{"formula": "tetragonal Al5IrTi", "sg": "P4/mmm", "xc": "HSE06", "remark": "without LO-TO splitting", "top optical phonon [cm⁻¹]": 370}
{"formula": "anti-NiAs-type niobium nitride", "case": "+1.5% uniaxial strain along [1-100], other dimensions held", "xc": "HSE06", "remark": "without LO-TO splitting", "top optical phonon [cm⁻¹]": 681}